Simulation summary

## B3GaN4 (space group Imm2, #44), under an applied pressure of 4 GPa
GFN1-xTB (tight binding) results
conduction-band effective mass: 0.59 m0

## CaInIrSn (space group Cmc21, #36), under an applied pressure of 2 GPa
DFT-r2SCAN results
lattice parameter a: 4.335 Å
lattice parameter b: 10.55 Å
unit-cell parameter c: 7.622 Å
calculated density: 8.872 g/cm^3
average distance from each atom to its closest neighbor: 2.785 Å
average nearest-neighbor distance at the 10-coordinate In site: 3.081 Å

## Hf3Ir (space group Pm-3n)
MACE-MPA-0 (machine-learned potential) results
remark: doubtful: the cell is unstable against strain in DFT
elastic stiffness constant C11: 202.9 GPa
elastic stiffness constant C12: 111.1 GPa
elastic stiffness constant C44: -57.56 GPa

## BiI6MgTl (space group P312, #149)
DFT (LDA) results
remark: doubtful: it includes the strain energy of another functional's geometry
heat of formation: -0.99 eV per atom

## Cr5Se4 (space group I4/m)
BEEF-vdW results
remark: doubtful: it includes the strain energy of another functional's geometry
heat of formation: -0.18 eV per atom

## Au6HfMn (space group C2/m, #12), uniaxial strain ε = +1.2% along [010]
DFT-PBEsol results
calculated VBM–CBM gap: 0.00 eV

## Rb4SSe4Te (space group Cm, #8), under biaxial strain of +2.4% in the (100) plane
DFT-PBEsol results
cell volume per atom: 34.1 Å3/atom

## B4GaMn2W (space group Pmmm, #47)
DFT-r2SCAN results
remark: doubtful
cell volume per atom: 9.3 Å3/atom